Computed values

C18H4F4N4Te4 (space group P-1) by rVV10 => lowest optical phonon at the zone centre (negative if imaginary) 27.57 cm⁻¹
tetragonal Ga4AlAs5 (space group I-4, No. 82), (001) plane strained biaxially by +1.5% by GFN1-xTB (tight binding) => lowest optical phonon at the zone centre (negative if imaginary) 73.31 cm⁻¹